Computed values

When tetragonal MoMnPt2 (P4/mmm) is calculated with r2SCAN, the rms group velocity of electrons at the Fermi energy is 3.73 10⁵ m/s. We ran r2SCAN on NaMo6S8 (R-3) and found that its rms group velocity of electrons at the Fermi energy is 2.09 10⁵ m/s and its largest plasma frequency divided by the smallest is 1.26.